{"compound": "AgMnO₂", "space_group": "No. 63", "system": "+3% (001) biaxial strain", "method": "PBEsol", "longest distance from Ag to its first shell of neighbours [Å]": 2.064, "strain normal to the (001) plane [%]": -1.682}
{"compound": "Ni3Ag2CuSn2", "space_group": "Pmm2", "system": "+2% biaxial strain in the (001) plane", "method": "r2SCAN", "longest distance from Ag to its first shell of neighbours [Å]": 3.054, "strain normal to the (001) plane [%]": -3.632}
{"compound": "Na5AgF6", "space_group": "P2/m", "system": "+1.6% uniaxial strain along [100]", "method": "PBE", "longest distance from Ag to its first shell of neighbours [Å]": 2.509, "mean transverse strain [%]": -0.457}
{"compound": "epsilon-silver vanadium oxide", "space_group": "No. 12", "system": "uniaxial [001] strain of +1.5%", "method": "PBE", "longest distance from Ag to its first shell of neighbours [Å]": 2.444, "mean transverse strain [%]": -0.474}
{"compound": "Ag₃Au₂InSn₂", "space_group": "No. 6", "system": "uniaxial [001] strain of -1.6%", "method": "r2SCAN", "longest distance from Ag to its first shell of neighbours [Å]": 3.310, "mean transverse strain [%]": 0.661}
{"compound": "LiAg3Ir2O6", "space_group": "C2/m", "system": "-2% uniaxial strain along [010]", "method": "PBE", "longest distance from Ag to its first shell of neighbours [Å]": 2.134, "mean transverse strain [%]": 0.566}
{"compound": "Cu₂Ag₅In₃", "space_group": "No. 6", "system": "+1.5% (001) biaxial strain", "method": "PBE", "longest distance from Ag to its first shell of neighbours [Å]": 3.322, "strain normal to the (001) plane [%]": -1.518}
{"compound": "Ag₃Cd", "space_group": "No. 58", "system": "+1% (100) biaxial strain", "method": "PBEsol", "longest distance from Ag to its first shell of neighbours [Å]": 2.972, "strain normal to the (100) plane [%]": -0.996}
{"compound": "AuAgSn₈", "space_group": "No. 21", "system": "-0.75% (001) biaxial strain", "method": "PBEsol", "longest distance from Ag to its first shell of neighbours [Å]": 2.892, "strain normal to the (001) plane [%]": 0.813}
{"compound": "AgCu₄As₃S₄", "space_group": "No. 6", "system": "+1.5% (001) biaxial strain", "method": "PBE", "longest distance from Ag to its first shell of neighbours [Å]": 2.801, "strain normal to the (001) plane [%]": -1.535}
{"compound": "AuAg3", "space_group": "Pmmn", "method": "PBEsol", "longest distance from Ag to its first shell of neighbours [Å]": 2.885}
{"compound": "CoAgSi₂", "space_group": "No. 31", "system": "at a pressure of 3 GPa", "method": "PBEsol", "longest distance from Ag to its first shell of neighbours [Å]": 3.068, "change in volume [%]": -2.118}
{"compound": "Ag₁₁CuSn₄", "space_group": "No. 6", "system": "-3% (001) biaxial strain", "method": "PBE", "longest distance from Ag to its first shell of neighbours [Å]": 3.287, "strain normal to the (001) plane [%]": 4.920}
{"compound": "Ag₄TeO₅", "space_group": "No. 2", "system": "+1% (010) biaxial strain", "method": "PBEsol", "longest distance from Ag to its first shell of neighbours [Å]": 2.544, "strain normal to the (010) plane [%]": -1.081}
{"compound": "KAg₃Se₂", "space_group": "No. 12", "system": "-1.5% (010) biaxial strain", "method": "r2SCAN", "longest distance from Ag to its first shell of neighbours [Å]": 3.240, "strain normal to the (010) plane [%]": 1.159}
{"compound": "Ag2CuSn", "space_group": "P21/m", "system": "+2% biaxial strain in the (001) plane", "method": "PBEsol", "longest distance from Ag to its first shell of neighbours [Å]": 3.057, "strain normal to the (001) plane [%]": -2.999}
{"compound": "sylvanite AuAgTe₄", "system": "-1.5% (100) biaxial strain", "method": "PBEsol", "longest distance from Ag to its first shell of neighbours [Å]": 3.068, "strain normal to the (100) plane [%]": 1.243}
{"compound": "W₆Ag", "space_group": "No. 69", "method": "PBEsol", "longest distance from Ag to its first shell of neighbours [Å]": 3.246}
{"compound": "Mo₂PtAg", "space_group": "No. 25", "method": "LDA", "longest distance from Ag to its first shell of neighbours [Å]": 2.827}
{"compound": "K₄Ag₂AsBi", "space_group": "No. 38", "system": "+1.5% (001) biaxial strain", "method": "PBEsol", "longest distance from Ag to its first shell of neighbours [Å]": 3.280, "strain normal to the (001) plane [%]": -1.149}
{"compound": "Ag (elemental silver)", "space_group": "No. 12", "system": "-1.2% (001) biaxial strain", "method": "PBE", "longest distance from Ag to its first shell of neighbours [Å]": 2.947, "strain normal to the (001) plane [%]": 1.642}
{"compound": "AuAg2Bi2", "space_group": "Cmce", "system": "at 2 GPa", "method": "r2SCAN", "longest distance from Ag to its first shell of neighbours [Å]": 2.996, "change in volume [%]": -2.667}
{"compound": "Cu₄Ag₂GaSn", "space_group": "No. 38", "system": "+1% (010) biaxial strain", "method": "r2SCAN", "longest distance from Ag to its first shell of neighbours [Å]": 3.127, "strain normal to the (010) plane [%]": -1.630}
{"compound": "AgCu₂Sn", "space_group": "No. 38", "system": "+2% (100) biaxial strain", "method": "PBEsol", "longest distance from Ag to its first shell of neighbours [Å]": 3.121, "strain normal to the (100) plane [%]": -2.081}